Calculated properties

Q: What does r²SCAN give for a Zn atom (bonded to 5 O; 3.74 Å from the defect) at an O vacancy (charge 0; the missing O was bonded to 1 In, 2 Ga and 1 Zn; nearest metals Ga at 1.5 Å, Zn at 1.7 Å, Ga at 2.4 Å, In at 2.5 Å and In at 3.5 Å) in InGaZnO4 (amorphous, quench rate = 270 K/ps) (remark: not checked against measurements; a learned potential made the glass; with the core hole its sign may differ)?
A: The Zn 1s BE shift (initial state only) vs. mean Zn BE of the defect-free film is -0.13 eV and the initial-state zinc 1s core-electron binding energy minus that of the same atom without the defect is -0.04 eV.